Eu₆TaO₁₂ in R-3, #148 by HSE06 → theoretical electronic band gap 0.00 eV